First-principles data

compound	symmetry	case	theory	ground-state Bader charge of O [e]	Δq_Bader(O) relative to the pristine bulk [e]
monoclinic HfO2	P21/c	Mg on Hf's site next to interstitial Cu, charge -3, atom: O with 1 Cu at 2.01 Å, 2 Hf at 2.07 to 2.09 Å, 1 Mg at 2.09 Å and 1 O at 2.54 Å, 2.0 Å from the defect	DFT-r2SCAN	-1.31	-0.01